| Compound | Space group | Method | Remark | Net magnetic moment [μB/atom] |
|---|---|---|---|---|
| SnGe$_{4}$Te$_{5}$ | #160 | PBE | - | 0.00 |
| MnZnGa | #129 | r2SCAN | - | 0.00 |
| Ti$_{3}$FeCo$_{2}$ | #123 | r2SCAN | - | 0.30 |
| lithium metatitanate (Li$_{2}$TiO$_{3}$) | #36 | PBE | - | 0.00 |
| BBeNi3Tm | P6/mmm | PBE | 4f moments left out | 0.00 |
| BaMg$_{2}$Sb$_{2}$ | #164 | PBE | - | 0.00 |
| Hf$_{7}$Sn$_{3}$O$_{20}$ | #13 | r2SCANh | - | 0.00 |
| ThOBr | #129 | r2SCAN+rVV10 | - | 0.26 |
| RbFe(SeO$_{3}$)(SeO$_{4}$) | #166 | r2SCAN+U | - | 0.00 |
| tungsten trioxide (WO$_{3}$) | #183 | PBE | - | 0.00 |
| CsY$_{5}$CoI$_{8}$ | #83 | r2SCAN+U+rVV10 | - | 0.00 |
| Sr2LaOsO6 | Pc | r2SCAN | - | 0.00 |
| GaReCl8 | Cmcm | r2SCAN+rVV10 | the magnetic order is undecided | 0.20 |
| LuOI | P4/nmm | r2SCAN | - | 0.00 |
| CaMoSiN$_{4}$ | #82 | PBE | - | 0.00 |
| Th(PO$_{4}$)Cl | #14 | r2SCAN+rVV10 | - | 0.00 |
| Li$_{2}$ZnTiO$_{4}$ | #82 | HSE06 | - | 0.00 |
| Li$_{2}$Mn$_{2}$Hg$_{13}$O$_{3}$ | #6 | r2SCAN | - | 0.02 |
| Fe$_{8}$Ge | #148 | r2SCAN | - | 2.29 |
| SrAcInO4 | C2/m | r2SCAN | - | 0.00 |
| MnPdF$_{4}$ | #13 | r2SCAN+U | - | 0.50 |
| RbMgMnSb$_{2}$ | #93 | r2SCAN | - | 0.80 |
| manganese(III) oxide (Mn$_{2}$O$_{3}$) | #71 | r2SCAN+U | the magnetic order is undecided | 0.00 |
| BaCu$_{2}$TiS$_{4}$ | #3 | r2SCAN+rVV10 | - | 0.00 |
| Sr$_{6}$Ni$_{2}$Sn | #71 | r2SCAN | - | 0.00 |
| Ba$_{2}$CaAl$_{3}$Ge$_{3}$ | #162 | r2SCAN | - | 0.00 |
| Cs$_{2}$LuInCl$_{6}$ | #148 | r2SCAN+rVV10 | - | 0.00 |
| InSnGeTe | #164 | r2SCAN+rVV10 | - | 0.00 |
| NaNi$_{2}$O$_{4}$ | #11 | r2SCAN | the magnetic order is undecided | 0.14 |
| YCu$_{2}$Ga$_{2}$ | #139 | r2SCAN | - | 0.00 |
| Na$_{3}$GeSe$_{3}$ | #14 | r2SCAN+rVV10 | - | 0.00 |
| Li6SmRh | P4mm | r2SCAN | 4f moments left out | 0.00 |